Calculated properties

Q: What does LAK on r²SCAN geometries give for an O atom (bonded to 2 Ga and 1 Zn; 3.89 Å from the defect) at interstitial H (charge -1; as a hydroxyl; nearest metals Ga at 2.4 Å, Ga at 2.6 Å, Ga at 2.6 Å, Ga at 2.8 Å and Zn at 2.8 Å) in amorphous gallium-zinc oxide (5:1 Ga:Zn) (remark: such values missed their lab check; a learned potential made the glass; it may ionize in a larger cell; metals trap two of the electrons, and in HSE06 such forms are almost never as stable as charge +1; includes a lasting rearrangement of the glass)?
A: The electric quadrupole coupling constant C_Q of the O-17 nucleus is 5.16 MHz.

Q: What does RPBE//rev-vdW-DF2 give for dissociation of adsorbed TaI3 into TaI2* and I* on Si-terminated TaSi2(10-12) (remark: this method puts whole depositions too far uphill; the surface itself rearranges)?
A: The reaction energy with each species adsorbed separately is 0.30 eV.

Q: What does r²SCAN+rVV10 give for acetylacetone (enol) adsorbed on hydroxylated bixbyite Y2O3(111), with 3.1 bridging OH per nm² (coverage 0.52 per nm², reacted: split into C5H7O2 (on Y) and H (on O), 1 O-H bond opened) (remark: not checked against measurements; other products may be lower)?
A: The adsorption energy of the reacted state relative to the gas-phase molecule (negative if exothermic) is -2.50 eV.

Task: estimate the RPBE on rescaled r²SCAN geometries result for interstitial O in Mo [Im-3m] (most stable site, O next to 6 Mo, O taken from H2O with release of H2) (remark: the same calculation in r2SCAN missed its lab check on heats of solution).
Answer: solution energy without ZPE correction 2.67 eV and solution energy E_sol with r²SCAN ZPE 2.43 eV

Q: What does r²SCAN with semicore states give for an In atom (bonded to 6 O at 2.07 to 2.25 Å) in amorphous indium-zinc oxide (1:3 In:Zn) (quenched, defect-free, sample ID 1) (remark: such values missed their lab check, which had only other elements; a learned potential made the glass)?
A: The ¹¹⁵In quadrupole coupling C_Q (eQV_zz/h) is -221 MHz.

Task: estimate the r²SCAN ΔSCF result for a Zn atom (neighbours O at 1.93, 1.95 and 2.10 Å; H at 1.60 Å; nearest metal Ga at 2.78 Å; 1.6 Å from the defect) at interstitial H (charge -1; as H on metal; nearest metals Zn at 1.6 Å, Ga at 2.0 Å, Zn at 2.2 Å, Zn at 2.8 Å and Ga at 2.9 Å) in melt-quenched amorphous InGaZnO4 (quench rate 3 K/ps) (remark: not checked against measurements; a learned potential made the glass; usually not the lowest form at this charge; without the cell's charged background, about 0.2 eV higher per unit of positive charge).
Answer: Zn 2p core-level shift (CLS) from the mean Zn binding energy in the pristine film 0.21 eV

Q: What does ωB97M-V//ωB97X-D3(BJ) give for gaseous SiH2(nPr) (name: dihydrido(propyl)silicon)?
A: The E(cation, optimized) − E(cation, neutral geometry) is -1.10 eV and the energy of the relaxed anion relative to the anion at the neutral geometry is -0.51 eV.

Q: What does optB88-vdW//rev-vdW-DF2 give for CH3C(CH3)NH(ads) on Rh(111) (remark: the same calculation in rev-vdW-DF2 missed its lab check)?
A: The surface binding energy of the adsorbate, Eb (negative if bound) is -1.58 eV and the formation energy referenced to gas-phase CH4, NH3 and H2 is 1.51 eV.

Q: What does transition-state theory on HSE06-D3(BJ)//r²SCAN+rVV10 give for the reaction O-[C3H9Si]* + InCp → O-In* + [C3H9Si]C5H5 (InCp = (cyclopentadienyl)indium) at a full inhibitor layer of (dimethylamino)trimethylsilane (bound by SiMe3(NMe2) + H* → SiC3H9* + C2H7N; 2.8 per nm²), less one molecule per cell, on amorphous SiO2 with 4.1 OH per nm² (1.45 nm² cell, gas at 10 Pa) (remark: not checked against measurements; one patch of a glass that a learned potential made; the slab has a lower form; with estimated vibrations)?
A: The log10 of the net turnover frequency in s⁻¹ at 150 °C, neglecting competing reactions is -24.1, the log10 of the net turnover frequency in s⁻¹ at 250 °C, neglecting competing reactions is -19.4 and the log10 of the net turnover frequency in s⁻¹ at 350 °C, neglecting competing reactions is -16.1.

Task: estimate the detailed balance with unit sticking on RPBE//rev-vdW-DF2 result for WOCl4(ads) on W(110) (remark: the same calculation in rev-vdW-DF2 missed its lab check on binding energies; some starts fell apart, so it may be short-lived).
Answer: log10 of the rate constant for desorption in s⁻¹ at 200 °C -10.2, log10 of the rate constant for desorption in s⁻¹ at 300 °C -5.4 and log10 of the rate constant for desorption in s⁻¹ at 400 °C -2.0

Task: estimate the optB88-vdW//rev-vdW-DF2 result for H2 adsorbed on Ru(0001) precovered with 2.0 tmm per nm² (1.02 nm² cell, tmm: trimethylenemethane) (remark: the same calculation in rev-vdW-DF2 missed its lab check on clean surfaces).
Answer: surface binding energy of the adsorbate, Eb (negative if bound) -0.35 eV

Task: estimate the transition-state theory on ωB97M-V//r²SCAN+rVV10 result for the reaction W(CO)6 → W(CO)5* + CO at a full inhibitor layer of (dimethylamino)trimethylsilane (bound by SiMe3(NMe2) + H* → SiC3H9* + C2H7N; 2.7 per nm²) on a-Al2O3 (7.2 OH/nm²) (1.11 nm² slab cell, gas phase at 10 Pa) (remark: not checked against measurements; one patch of a glass that a learned potential made; the slab has a lower form; with estimated vibrations).
Answer: Arrhenius activation energy of the reaction from the adsorbed state at 250 °C 2.79 eV, base-10 logarithm of the unimolecular rate constant from the adsorbed state in s⁻¹ at 250 °C -14.7, log10 kr (reverse reaction, kr in s⁻¹) at 250 °C 8.6 and log10 of the reaction probability per impingement at T = 250 °C -25.8

Task: estimate the PBE0-D3(BJ)/SMD//B3LYP-D4 result for the solution-phase process H2O + [BF(OH)3]⁻ → HF + [B(OH)4]⁻ (solvent: water) (solutes in molecular (undissociated) form, 1 M in pure water, implicit solvation only) (remark: ωB97M-V favors borates' fluorination far too much, to judge by measurements; the continuum hydrates HF too weakly).
Answer: change in Gibbs energy on reaction at 25 °C 55.5 kJ mol⁻¹

Q: What does HISS give for the H interstitial near the SiO2/Si(001) interface (model 3) (on the a-SiO2 side, 5.6 Å from interface 1, bonds: 1 O at charge +1, 1 Si at charge -1) (remark: one site in one model; a metastable level in HSE06; a lower state of another sort isn't counted; its depth differs with its charge; the same calculation in HSE06 missed its lab check)?
A: The defect level (0/-1) above EV of silicon is 0.71 eV.

Task: estimate the r2SCAN result for an O atom (bonded to 2 In and 2 Ga; 3.70 Å from the defect) at interstitial H (charge -1; as H on metal; nearest metals Ga at 1.8 Å, In at 2.0 Å, In at 2.7 Å, In at 3.1 Å and In at 3.4 Å) in amorphous In-Ga oxide (In:Ga = 1:1) (remark: not checked against measurements; a learned potential made the glass; usually not the lowest form at this charge; includes a lasting rearrangement of the glass; without the cell's charged background, about 0.2 eV higher per unit of positive charge; with the core hole its sign may differ).
Answer: initial-state chemical shift of the O 1s binding energy from its mean in the defect-free film 0.03 eV and change in the atom's initial-state O 1s binding energy on introducing the defect -0.07 eV

Task: estimate the LAK on r²SCAN geometries result for an O atom (bonded to 2 In and 2 Zn; 2.57 Å from the defect) at an O vacancy holding one H (charge -1; as H on metal; the missing O was bonded to 1 In, 1 Ga and 2 Zn; nearest metals In at 1.8 Å, Zn at 2.0 Å, Zn at 2.3 Å, Ga at 2.7 Å and Ga at 3.5 Å) in amorphous oxide with a metal composition of In:Ga:Zn = 2:1:1 (remark: such values missed their lab check; a learned potential made the glass; it may ionize in a larger cell; metals trap two of the electrons, and in HSE06 such forms are almost never as stable as charge +1).
Answer: electric quadrupole coupling constant C_Q of the O-17 nucleus 2.11 MHz

Q: What does B3LYP-D4/C-PCM give for the aqueous cleavage of the Si-O bond of SiH(SiH3)2-OH (a cluster model of silicon) by HF2⁻ (3 additional explicit H₂O, etchant at 1 mol L⁻¹, associative reaction path) (remark: this method missed its lab check)?
A: The free energy difference at 25 °C between the two points that fix the ωB97M-V barrier (upper minus lower) is 61.4 kJ mol⁻¹.

Q: What does r²SCAN-D4//ωB97X-D3(BJ) give for gaseous MoHF4 (name: tetrafluorohydridomolybdenum) (remark: not checked against measurements)?
A: The IP_vert is 9.87 eV, the EA_vert is 1.84 eV, the electron affinity E(optimized neutral) − E(optimized anion) is 2.88 eV and the anion VDE is 3.37 eV.

Task: estimate the HSE06 ΔSCF on r²SCAN+rVV10 geometries result for a surface Ti atom (bonded to 5 O, and to Cl of the adsorbate; 0.4 Å below the adsorbate-free surface's top heavy atom) beside reacted SiMe3Cl (split into C3H9Si (on O) and Cl (on Ti)) on pristine (101) facet of anatase TiO2 (0.86 nm⁻² coverage) (remark: its lab check passed, but had no case like this; its calibration, in a metal, may not carry over; other products may be lower; less sure for a transition metal in a compound).
Answer: Ti 2p3/2 core ionization energy (relative to the vacuum level of the surface with no adsorbate, calibrated using one experimental peak) 463.54 eV

Q: What does PBEsol ΔSCF on r²SCAN+rVV10 geometries give for a surface Ru atom (bonded to 6 Al and 4 Ru, and to O and C of the adsorbate; 0.1 Å above the adsorbate-free surface's top heavy atom; one of 3 alike) beside intact adsorbed tricarbonyl(1,3-cyclohexadiene)ruthenium on bare RuAl(110) (coverage 1.00 per nm²) (remark: its lab check passed, but had no case like this; its calibration, in a metal, may not carry over)?
A: The binding energy Eb of the ruthenium 3d5/2 level with respect to the Fermi energy after calibration to one experimental line is 278.95 eV.

Q: What does r²SCAN-D4//PBE0-D3(BJ) give for the gas-phase reaction MnI(CO)5 → Mn(CO)5 + I?
A: The bond dissociation enthalpy (BDE) at 298 K is 205.4 kJ mol⁻¹.

Q: What does BEEF-vdW on rescaled rev-vdW-DF2 geometries give for Cu(111) with one Cu atom 4.1 Å below the surface replaced by As (remark: the same calculation in rev-vdW-DF2 missed its lab check on pure metals)?
A: The formation energy of substitutional As at the Cu site relative to AsH3(g) − 3/2 H2(g) and Cu(s) is -0.44 eV.

Task: estimate the RPBE result for Mo migration by the vacancy mechanism in alpha-Ti [P63/mmc] (path: the lowest for long-range travel, on Ti's site, paired with a vacancy of Ti) (remark: a rival form or path lies close; the same calculation in PBEsol missed its lab check).
Answer: minimum eigenvalue of ΔPij = Pij(saddle) − ⟨Pij(ground state)⟩, averaged over orientations, P being the elastic dipole tensor (positive for expansion) -2.9 eV, second-largest eigenvalue of the migration dipole tensor P_sad − ⟨Pgs⟩, ground state averaged over its orientations, positive sign for dilation -2.3 eV and largest eigenvalue of ΔPij = Pij(saddle) − ⟨Pij(ground state)⟩ averaged over orientations (positive for lattice expansion) 2.1 eV

Task: estimate the HISS result for near-interfacial V_O in an amorphous HfO2/Al2O3 bilayer, both layers amorphous (3.1 Å deep in a-Al2O3 from interface 2, bonded to 3 Al, for EF at the valence band edge of a-HfO2 and O2 molecules as the reservoir) (remark: one site in one model; not checked against measurements).
Answer: E^f (q = +1) 2.51 eV and E^f (q = 0) 6.69 eV

Q: What does r²SCAN on r²SCAN+rVV10 geometries give for a C atom (in a molecule with no bond to the surface; bonded to 3 H and C) of intact adsorbed acetic acid on (2×1)-reconstructed Si(100) surface with one Si–OH and one Si–H per dimer, all Si–OH on the same side of the row (0.85 nm⁻² coverage) (remark: at best metastable, as a reacted form is lower)?
A: The Bader charge on C in the ground state is -0.04 e, the Bader charge on C in the core-hole state, including the charge of the hole is -1.12 e and the number of electrons gained by the adsorbate on core-hole formation from Bader analysis, which overestimates the charge transfer is 0.08.

Task: estimate the PBEsol with a finer k-mesh on r²SCAN+rVV10 geometries result for a shorted capacitor of wurtzite Zn0.67Mg0.33O (0001) between Nb-ended NbN(111) electrodes (8 cation planes thick, ordered alloy with zigzag chains of the rarer cation, rock-salt NbN strained to fit the film, single domain) (remark: the same calculation in HSE06 missed its lab check; an interface reacted; carriers spilled into the film in r2SCAN+rVV10, so barriers and fields reflect a pinned band edge, not the interface).
Answer: Schottky barrier for electrons ΦBn (P away from the contact) -0.21 eV, electron Schottky barrier height with polarization pointing toward the interface -0.83 eV, hole SBH at the interface on the tail side of the polarization vector 1.85 eV and Schottky barrier for holes ΦBp (P toward the contact) 2.48 eV

Task: estimate the r²SCAN+rVV10 result for a free-standing (101) film of 8 cation layers cut from polar orthorhombic (Pca21) ZrO2 (polar axis c, with 2 × (F⁻ added on the positive face and O replaced by F on the negative face) per 37 Å² cell) (remark: not checked against measurements).
Answer: mean bond length of F bound to 1 cation (at the polarization's positive face) 1.92 Å, mean Bader charge of F bound to 1 cation (at the polarization's positive face) -0.71 e, average bond length of 2-fold coordinated F at the positive polar surface 2.20 Å, mean QTAIM charge of F with 2 nearest-neighbour cations at the polarisation's positive face -0.79 e, average bond length of 3-fold coordinated O at the positive polar surface 2.14 Å and mean QTAIM charge of O with 3 nearest-neighbour cations at the polarisation's positive face -1.32 e

Task: estimate the PBEsol + spin-orbit coupling + Landauer transport result for the Σ99 (557)[1-10] symmetric tilt grain boundary in fcc Ir (remark: the same calculation in r2SCAN missed its lab check; a lower structure may exist; may not be converged).
Answer: areal resistance 0.594 fΩ m², mean probability of electron backscattering at the interface 52.3 % and area-normalized Landauer conductance 0.8809 ×10¹⁵ S/m²

Task: estimate the r²SCAN + transition-state theory with a kT/h prefactor result for a Si dangling bond backed by two C and one N near the nitrided SiO2/4H-SiC(11-20) interface (0.6 Å into the 4H-SiC from interface 1, total charge 0, reaction: Si-H → bare Si + H on a nearby anion) (remark: one path at one site in one model; the products have a lower arrangement; the same calculation in HSE06 missed its lab check).
Answer: log10 of the reverse-reaction rate per second with zero-point vibrational energy correction, 125 °C 6.6 and log10 of the reverse-reaction rate per second with zero-point vibrational energy correction, 400 °C 9.4

Q: What does transition-state theory on ωB97M-V//r²SCAN+rVV10 give for tricarbonyl(2,3-dimethylbutadiene)ruthenium adsorbed on a full inhibitor layer of butanal (bound by butanal → C4H8O*; 0.9 per nm²) on a-Si3N4 with an areal density of 4.3 per nm² for NH2 and 4.3 per nm² for NH (1.16 nm² slab cell, gas phase at 10 Pa) (remark: not checked against measurements; one patch of a glass that a learned potential made; the slab has a lower form; with estimated vibrations)?
A: The log10 of the equilibrium site occupancy (fraction of sites) by the intact molecule at 250 °C, neglecting reactions is -7.1.

Task: estimate the B3LYP-D4/C-PCM result for the third transition state in the aqueous cleavage of the Si-N bond of Si(OH)3-NHCH3 (a cluster model of SiCN) by water (3 further explicit waters, in pure water, associative path; at this point: Si-N breaks).
Answer: Si–N_LG distance (LG: leaving group) 2.619 Å and imaginary frequency magnitude 84 1/cm

Q: What does RPBE//rev-vdW-DF2 give for AlH2(acetylacetonate) adsorbed on Al/Sc-terminated Al3Sc(111) (acac: acetylacetonate) (remark: the same calculation in rev-vdW-DF2 missed its lab check)?
A: The surface binding energy of the adsorbate, Eb (negative if bound) is 0.10 eV and the E_form using solid Al and CH4, H2O and H2 gases as references is 5.29 eV.